DFT results

4H-carborundum, Ti-H pair (Ti_Si–H_i), at the k site of Si, total magnetic moment 0 μ_B for q = +1 and 1 μ_B for q = 0 | HISS + one-dimensional multiphonon theory with HSE06 coupling (remark: one charge is never the lowest (negative U); one vibration describes it poorly; from an extrapolated curve; other routes probably dominate; such values missed their lab check badly, and real capture can be far faster) | electron-capture cross section of the +1 charge state at 300 K, direct multiphonon process 4.4e-17 cm²
β-Ga2O3 (C2/m), Ca on Ga's site next to a vacancy of O, on the O site with 3 Ga neighbours at a mean 1.91 Å and the Ga site with 6 O neighbours at a mean 2.00 Å, net spin 1 μB at charge 0 and 0 μB at charge -1, in a metastable form at charge -1 | r2SCAN + one-dimensional multiphonon theory with HSE06 coupling (remark: one charge is never the lowest (negative U); near or past the s-wave limit, so it only shows fast capture; such values missed their lab check badly, and real capture can be far faster) | electron-capture cross section of the 0 charge state at 300 K, direct multiphonon process 7.6e-14 cm²
sapphire (aluminium oxide), substitutional C impurity at the Al site (CAl), μ_tot(q = +3) = 2 μB, μ_tot(q = +2) = 1 μB | HISS + one-dimensional multiphonon theory with HSE06 coupling (remark: the repulsion is overstated; such values missed their lab check badly, and real capture can be far faster) | σ_p(T = 300 K) for direct multiphonon capture of a hole at a defect of charge +2 1.1e-21 cm²
monoclinic hafnium dioxide (P21/c), Nb-H pair (Nb_Hf–H_i), μ_tot(q = 0) = 0 μB, μ_tot(q = -1) = 1 μB | HSE06 + one-dimensional multiphonon theory (remark: such values missed their lab check badly, and real capture can be far faster) | electron-capture cross section of the 0 charge state at 300 K, direct multiphonon process 1.6e-15 cm² | electron-capture cross section of the 0 charge state at 150 K, direct multiphonon process 1.6e-15 cm² | electron-capture cross section of the 0 charge state at 450 K, direct multiphonon process 1.8e-15 cm² | C_n (300 K, direct multiphonon capture, defect charge q = 0 before capture) 1.5e-08 cm³/s | thermal activation energy of σ_n near 300 K, electron capture at q = 0 0.01 eV